First-principles data

Formula, Space group, Case, Theory, DOS within ~0.4 eV of EF [states/eV per atom]
orthorhombic V₂Mo₂Ge₃Si₅, Amm2, -, rev-vdW-DF2, 0.364
rhombohedral Ca₄Pt₃, R3̄m, "V_{Pt}× defect (site 2 of 2), 28-atom simulation cell", N12, 0.409